Calculated properties

Task: estimate the PBEsol on HSE06 geometries result for the vacancy–fluorine complex (VSi–FO) in sinoite (Si$_{2}$N$_{2}$O) (charge -1, spin 1, about C1 symmetry, nucleus: Si with 1 O at 1.62 Å and 3 N at 1.69 to 1.74 Å, 3.41 Å from the atom with the most spin) (remark: the isotropic part lacks core polarization).
Answer: isotropic HFCC of ²⁹Si 13.9 MHz and anisotropic HF interaction constant b for ²⁹Si (defined by A∥ = a + 2b) -0.78 MHz

Task: estimate the HSE06 hybrid DFT result for chromium replacing silicon (CrSi) in 4H-SiC (Wyckoff 2b site, 4-fold coordinated by C, mean neighbour distance 1.89 Å).
Answer: shortest Cr–C separation, defect charge -2 2.03 Å and Cr off-site displacement, q = -2 0.03 Å

Q: What does r2SCAN+rVV10 give for the ligand transfer F* + Ga(NMe2)3 → NMe2* + GaF(NMe2)2, which hands NMe2 to a top Hf atom (originally bonded to 5 F and 3 O) on fluorinated ($\bar{1}$11) facet of m-HfO$_{2}$ carrying 18.3 F per square nanometre (simulation cell with a 1.31 nm² cross-section parallel to the surface) (remark: this method missed its lab check on barriers; a higher saddle may lie on the way; a lower path may exist; the starting site has a lower form; the surface is metastable, as it has a lower form)?
A: The intrinsic barrier from the adsorbed state is 0.59 eV, the energy of the TS referenced to the separated reactants is -0.54 eV, the reverse activation barrier relative to the adsorbed products is 0.65 eV and the effective activation energy E$_{a}$,eff (largest uphill climb from any state to a later one, desorption included) is 1.69 eV.

Q: What does optB88-vdW//rev-vdW-DF2 give for cyclo[CH(SiH$_{3}$)CHCHCHCH]* → Cp(ads) + SiH$_{3}$* on the Ni/Si-terminated (111) surface of NiSi (remark: not checked against measurements)?
A: The Δ$_{r}$E for separately adsorbed species is -0.79 eV.

Task: estimate the HSE06 on r2SCAN geometries result for SiGe (F-43m) with 6.25% of the Ge atoms replaced by Tl (1.5×10²¹ cm⁻³) (ordered-alloy model without spin-orbit coupling, periodic arrangement of neutral dopant atoms, undoped bulk r2SCAN cell dimensions) (remark: not checked against measurements; the mass is rough, as the band is strongly mixed).
Answer: zone-folding-corrected Fermi velocity ratio v$_{F}$(doped)/v$_{F}$(undoped band) 1.01

Task: estimate the r2SCAN+rVV10 result for a freestanding (100)-oriented tetragonal Hf$_{0.5}$Zr$_{0.5}$O$_{2}$ (P42/nmc) thin film with a thickness of 8 cation layers (indexed with a = 3.6 Å, b = 3.6 Å, c = 5.2 Å, alternating Hf/Zr layers, coverage of 1 H$_{2}$O per 37 Å² surface cell on each side) (remark: not checked against measurements; it may have no barrier to the lower form; sensitive to the arrangement of H; only metastable).
Answer: interplanar spacing of cation planes 7 and 8, indexed from the surface with the higher vacuum energy level 1.459 Å

Q: What does r2SCAN+rVV10 give for a shorted capacitor of polar (Pca21) ZrO2 (001) between Co-ended CoSi2(001) electrodes (8 cation planes thick, fluorite-type CoSi2 strained to fit the film, abrupt single-domain model, polarization counted from cubic fluorite) (remark: this method missed its lab check; includes any change in the interface's bonding)?
A: The electron barrier with polarization pointing away from the electrode minus that with it pointing toward the electrode is -1.12 eV, the electron barrier change ΔΦ$_{n}$ upon switching, scaled to the thick-film limit (polarization away from the electrode minus toward it) is -0.83 eV and the effective screening length λ$_{eff}$ is -0.068 Å.

Task: estimate the HSE06 on r2SCAN geometries result for an O atom (bonded to 2 In and 1 Ga; 3.57 Å from the defect) at an O vacancy holding two H (charge +2; as one H on metal and a hydroxyl; the missing O was bonded to 1 In, 1 Ga and 1 Zn; nearest metals Ga at 1.8 Å, In at 2.1 Å, Zn at 2.6 Å, Ga at 3.1 Å and Zn at 3.8 Å) in low-density a-InGaZnO$_{4}$ model with ρ = 4.75 g·cm⁻³ (remark: such values missed their lab check; a learned potential made the glass).
Answer: C_Q (e²qQ/h) of ¹⁷O 6.25 MHz

Q: What does DD-r2SCAN give for substitutional ruthenium (RuC) in C [Fd$\bar{3}$m, cubic] (total magnetization (μB): 1 for q = +1, 0 for q = 0)?
A: The configuration-coordinate difference ΔQ between the q = +1 and q = 0 equilibrium geometries is 0.22 amu^½ Å and the ΔR$_{max}$ between charge states +1 and 0 is 0.02 Å.

Q: What does PBEsol on r2SCAN+rVV10 geometries give for a β-Ga$_{2}$O$_{3}$(100) slab in vacuum (6 cation layers, bulk space group C2/m) (orientation given for a 12.2 × 3.0 × 5.8 Å bulk cell, 2×1 slab cell, adsorbate-free) (remark: not checked against measurements)?
A: The surface energy per unit area (mean of both faces) is 0.59 J/m², the energy relative to the bulk β (C2/m) phase is 108.8 meV per cation and the absolute difference in E$_{vac}$ between the top and bottom surfaces is 0.00 eV.

Q: What does transition-state theory on HSE06-D3(BJ)//r2SCAN+rVV10 give for the reaction OH* + tBuCOOH → O2CtBu* + H2O (tBuCOOH = pivalic acid) on amorphous SiO2 with 4.1 OH per nm² (1.45 nm² cell, gas at 10 Pa) (remark: r2SCAN+rVV10 missed its lab check on sticking probabilities; one patch of a glass that a learned potential made; the saddle covers only part of the step; the slab has a lower form)?
A: The Arrhenius activation energy of the reaction from the adsorbed state at 250 °C is 1.24 eV, the log10 of the first-order rate constant for reaction of the adsorbed species, in s⁻¹, at 250 °C is 0.5, the log10(k_−1/s⁻¹) for the reverse step at 250 °C is 7.9 and the log10 of the probability of reaction per gas-surface collision at 250 °C is -6.0.

Q: What does rev-vdW-DF2 give for the N-transfer step from adsorbed CH$_{3}$N to the Mo(111) surface, CH$_{3}$N* → CH$_{3}$* + N*?
A: The stretched C-N bond length in the TS geometry (bond breaking) is 1.94 Å, the TS imaginary mode frequency with a frozen slab (absolute value) is 556 1/cm, the net atomic Bader charges summed over the adsorbate in the transition state is -1.19 e and the zero-point energy contribution to the forward activation barrier is -0.09 eV.

Task: estimate the PBE0-D3(BJ)//ωB97X-D3(BJ) result for gas-phase negative ion formation via e⁻ + ZrHCl$_{3}$ → ZrCl$_{3}$⁻ + H (remark: not checked against measurements; a ground state's spin is unsure).
Answer: thermochemical onset at 0 K 1.51 eV

Q: What does r2SCAN-D4/SMD//B3LYP-D4 give for the aqueous cleavage of the B-O bond of B(OH)2-OSi(OH)3 (a cluster model of borosilicate glass) by HF with HCl (3 further explicit waters, etchant at 1 mol/L, its parts already together, associative path) (remark: this method missed its lab check; in ωB97M-V/SMD it lies below a neighboring minimum, so is no barrier from that side)?
A: The relative Gibbs energy of TS2 (hydrogen transfer, 25 °C, separated reactants as zero) is 12.6 kJ/mol.

Q: What does r2SCAN with HSE06 band edges give for tin replacing phosphorus (SnP) in zinc-blende GaP [F$\bar{4}$3m, cubic] (remark: this method missed its lab check on levels)?
A: The E$_{ZPL}$ (electron capture, initial charge 0) is 1.49 eV, the lattice reorganization energy λ (e⁻ capture, initial q = 0) is 0.25 eV, the average phonon energy ⟨ħω⟩ for electron trapping at a defect of charge 0 is 31 meV, the lower bound to the Huang-Rhys S factor for electron capture at a centre in charge state 0 is 8.1, the classical NMP barrier (e⁻ capture, initial charge state 0) is 1.51 eV and the 300 K emission peak width (FWHM) for capture of a CBM electron by the 0 charge state is 0.29 eV.

Task: estimate the r2SCAN+rVV10 result for one niobium adatom on free-standing graphene bearing a Stone-Wales defect (saddle-point geometry for through-sheet diffusion).
Answer: out-of-plane distance from the center plane of the sheet 0.47 Å, Q$_{B}$(Nb) 1.81 e, distance of closest approach between Nb and C atoms 1.98 Å and ΔE$_{def}$(sheet) 10.38 eV

Q: What does r2SCAN meta-GGA give for an O atom (neighbours Ga at 1.81 Å (which has 4 O), Zn at 1.92 Å (4 O), In at 2.11 Å (5 O); 2.8 Å from the defect) at an O vacancy (charge 0; the missing O was bonded to 2 In, 1 Ga and 1 Zn; nearest metals Ga at 1.8 Å, In at 2.1 Å, In at 2.1 Å, Zn at 2.5 Å and Ga at 3.5 Å) in amorphous In-Ga-Zn oxide (In:Ga:Zn = 5:1:3) (remark: such values missed their lab check; a learned potential made the glass)?
A: The C_Q (e²qQ/h) of ¹⁷O is 4.41 MHz and the asymmetry η$_{Q}$ of the quadrupole coupling tensor is 0.24.

Task: estimate the GGA-PBEsol result for Mg/Hf co-substituted wurtzite-type AlN with cation fractions x_Mg = 12.5% and x_Hf = 12.5% and the dopants successively filling adjacent cation planes normal to [0001] (no applied stress or strain, Al$_{36}$Mg$_{6}$Hf$_{6}$N$_{48}$ cell, mono-domain) (remark: not checked against measurements).
Answer: piezoelectric modulus e$_{33}$ 1.38 C/m², piezoelectric modulus e$_{31}$ -0.49 C/m², piezoelectric modulus e$_{15}$ -0.43 C/m² and piezoelectric stress constant e$_{31}$,f of a clamped thin film -1.01 C/m²

Task: estimate the r2SCAN on r2SCAN+rVV10 geometries result for one He atom in amorphous SiBCN (hydrogen content 8 at.%, cell composition Si$_{28}$B$_{24}$N$_{54}$C$_{8}$H$_{10}$) (bottleneck ring of one model cell (8 Si, 3 B, 11 N), center-to-nearest-atom distance 1.95 Å in the undisturbed glass, minimum contact distance 1.99 Å (He···H)) (remark: not checked against measurements; the glass is a bond-switching model).
Answer: energy barrier for permeation from the gas phase to the highest saddle point on the most favourable path through the glass 0.29 eV and diffusion energy barrier ΔE$_{diff}$ (top of the easiest pathway through the glass, with the lowest-energy site as zero) 0.29 eV

Q: What does HSE06 on r2SCAN geometries give for an In atom (bonded to 6 O; to 5 O without the defect; 3.53 Å from the defect) at interstitial H (charge +1; as a hydroxyl; nearest metals Zn at 2.5 Å, Ga at 2.5 Å, In at 2.6 Å, In at 2.8 Å and In at 2.9 Å) in amorphous indium gallium zinc oxide with an atomic ratio of In:Ga:Zn = 3:1:2 (remark: such values missed their lab check, which had only other elements; a learned potential made the glass; the sign means little, as η is near 1)?
A: The ¹¹⁵In NMR quadrupolar coupling parameter C_Q is -137 MHz.

Q: What does ωB97M-V//ωB97X-D3(BJ) give for gaseous CH3OCH2CH2 (remark: not checked against measurements)?
A: The AIE (cation rearranges) is 5.89 eV.

Task: estimate the PBE0-D3(BJ)//ωB97X-D3(BJ) result for the gas-phase ion-pair formation e⁻ + In(OEt) → In⁺ + OEt⁻ + e⁻ (remark: not checked against measurements).
Answer: thermochemical onset at 0 K 7.57 eV

Task: estimate the r2SCAN+rVV10 result for single Ga atom on free-standing monolayer 1H-MoS$_{2}$ with a single Mo vacancy (at the relaxed adatom position).
Answer: Q$_{B}$(Ga) 1.31 e, Hirshfeld moment on Ga 0.09 μ_B, net spin moment 3 μ_B and distance of closest approach between Ga and S atoms 2.45 Å

Task: estimate the scalar-relativistic r2SCAN result for a neutral Tc atom interacting with a neutral Pb atom in vacuum (energetically lowest electronic state obtained).
Answer: energy gap between the two lowest electronic configurations found at 2 Å 0.64 eV